Simulation summary

formula	space group	case	method	result
(1 1 0) CHf3N2 surface	I4/mmm, no. 139	9.2 Å thick	PBE	average nearest-neighbour interatomic distance 2.196 Å; slab thickness between the outermost nuclei 7.065 Å; smallest interatomic separation 2.099 Å
(11-20) Au2Ge2MgTi surface	R3m, no. 160	6.4 Å thick	PBEsol	average nearest-neighbour interatomic distance 2.566 Å; slab thickness between the outermost nuclei 5.268 Å; smallest interatomic separation 2.496 Å
PtAu	-	(110) film, about 12 Å thick ({100} on the underlying cubic axes), with Pd for the outermost Au	PBE	average nearest-neighbour interatomic distance 2.791 Å; thickness between the outermost atoms 9.961 Å; separation between a replacement atom and the closest atom in the rest of the thin film 2.815 Å
As5PSi6	-	nanosheet	PBE	average nearest-neighbour interatomic distance 2.358 Å; thickness between the outermost atoms 4.874 Å; unit cell dimension a 3.668 Å; b-axis lattice constant 21.26 Å; mean interatomic distance between phosphorus and its 3 nearest neighbouring atoms 2.307 Å; mean interatomic distance between arsenic and its 3 nearest neighbouring atoms 2.407 Å
SSeZr	P3m1, no. 156	nanosheet, 2L	PBE+D3(BJ)	average nearest-neighbour interatomic distance 2.598 Å; thickness between the outermost atoms 8.957 Å; average interlayer spacing 5.906 Å
(0 1 0) AlAsIn2Sb2 surface	Imm2, no. 44	6.6 Å thick	PBEsol	average nearest-neighbour interatomic distance 2.665 Å; slab thickness between the outermost nuclei 4.854 Å; smallest interatomic separation 2.602 Å
NbAl	Cmmm	(010) surface, 12.9 Å film	PBEsol	average nearest-neighbour interatomic distance 2.770 Å; slab thickness between the outermost nuclei 10.67 Å; smallest interatomic separation 2.769 Å
(0 0 1) GeO4Sn surface	P21/c, no. 14	9.8 Å thick	PBEsol	average nearest-neighbour interatomic distance 1.886 Å; slab thickness between the outermost nuclei 9.334 Å; smallest interatomic separation 1.796 Å
HfSeTe	P3m1	sheet, 3 layers	PBE+D3(BJ)	average nearest-neighbour interatomic distance 2.737 Å; thickness between the outermost atoms 16.15 Å; average interlayer spacing 6.383 Å
(1 0 0) Ag2CuSn surface	Pmmn, no. 59	7.1 Å thick	PBE	average nearest-neighbour interatomic distance 2.862 Å; slab thickness between the outermost nuclei 5.022 Å; smallest interatomic separation 2.803 Å
S2SeSnTeZr	-	nanosheet	PBEsol	average nearest-neighbour interatomic distance 2.613 Å; thickness between the outermost atoms 3.382 Å; unit cell dimension a 7.472 Å; b-axis lattice constant 7.534 Å; mean interatomic distance between selenium and its 3 nearest neighbouring atoms 2.721 Å; mean interatomic distance between tellurium and its 3 nearest neighbouring atoms 2.957 Å
(10-10) hexagonal GaInO3 surface	-	8.6 Å thick	PBEsol	average nearest-neighbour interatomic distance 1.967 Å; slab thickness between the outermost nuclei 7.842 Å; smallest interatomic separation 1.826 Å